Formula & System & Theory & Remark & VBM shift upon doping, with host-core alignment [eV] & Spectral weight P$_{Km}$(k) of the valence band edge state [%] & Atom-projected weight of I at the valence band edge E$_{V}$ [%] & CBM shift upon doping, with host-core alignment [eV] & Bloch spectral weight of the CB edge [%] & Percentage contribution of iodine to the conduction band minimum (CBM) [%] \\
\hline
cubic ZnS (F-43m) with I on 6.25% of the S sites (1.6×10²¹ cm⁻³) & periodic array of neutral dopants, at the undoped r2SCAN lattice, no spin-orbit coupling & r²SCAN & not checked against measurements & -0.030 & 95 & 5.5 & -0.147 & 73 & 0.5 \\